{"formula": "NdGa2(0001) on a ScAl3N4(010) [wurtzite (11-20)] substrate, fit 2", "xc": "r2SCAN+rVV10", "remark": "this method failed a lab check: work of separation", "separation work [J m-2]": 1.88}
{"formula": "WC(10-10) contact on GaSb(100)", "xc": "r2SCAN+rVV10 with HSE06 band edges", "remark": "this method failed a lab check: a barrier's change between two metals on one substrate", "barrier height ΦBn [eV]": 0.584, "barrier height ΦBp [eV]": 0.0299}
{"formula": "Ni6SnSi", "sg": "No. 123", "xc": "r2SCAN", "average volume per atom [Å3/atom]": 11.5}
{"formula": "film of hexagonal MoS2(0001) on AlSb(111)B", "xc": "r2SCAN+rVV10 with HSE06 band edges", "valence band discontinuity ΔEv (positive if higher in the film) [eV]": -0.847, "conduction band discontinuity ΔEc (positive if higher in the film) [eV]": -0.955}
{"formula": "ferroelectric orthorhombic ZrO2(110) on a KI(100) substrate, fit 2", "xc": "r2SCAN+rVV10", "separation work [J m-2]": 0.762, "minimum interfacial distance [angstrom]": 2.58, "interface dipole barrier [eV]": 0.325}
{"formula": "TiSi2(010) (Cmcm) on a Cu(100) substrate, fit 2", "xc": "r2SCAN+rVV10", "separation work [J m-2]": 3.18, "minimum interfacial distance [angstrom]": 2.31, "work function of the film minus that of the substrate [eV]": 0.721}
{"formula": "TmAu(110) on an InGaAs2(100) [zincblende (110)] substrate", "xc": "r2SCAN+rVV10", "minimum interfacial distance [angstrom]": 2.79, "interface dipole barrier [eV]": -0.807}
{"formula": "Ni3P(100) contact on CuPN2(101)", "xc": "r2SCAN+rVV10 with HSE06 band edges", "remark": "this method failed a lab check: a barrier's change between two metals on one substrate", "barrier height ΦBn [eV]": 2.05, "barrier height ΦBp [eV]": 1.24}
{"formula": "CuZn(110)/PtSe2 monolayer contact", "xc": "r2SCAN+rVV10 with HSE06 band edges", "remark": "this method failed a lab check: a barrier's change between two contacts, against spectra", "barrier height ΦBn [eV]": 0.899, "barrier height ΦBp [eV]": 0.842}
{"formula": "PtSi(101) on a rhombohedral InSe(0001) substrate", "xc": "r2SCAN+rVV10", "remark": "this method failed a lab check: work of separation", "separation work [J m-2]": 0.428}
{"formula": "SrPd2(110) contact on MoO3(100)", "xc": "r2SCAN+rVV10 with HSE06 band edges", "remark": "this method failed a lab check: a barrier's change between two metals on one substrate", "barrier height ΦBn [eV]": 0.245, "barrier height ΦBp [eV]": 2.96}
{"formula": "Cmcm Sr2Ta2O7(010) on P42/mnm SnO2(100)", "xc": "r2SCAN+rVV10 with HSE06 band edges", "valence band discontinuity ΔEv (positive if higher in the film) [eV]": 1.21, "conduction band discontinuity ΔEc (positive if higher in the film) [eV]": 2.71}